* MgBaPCl (space group P4/nmm, no. 129), with the lattice vectors of BaMgAsCl: SCAN calculated smallest direct gap 0.893 eV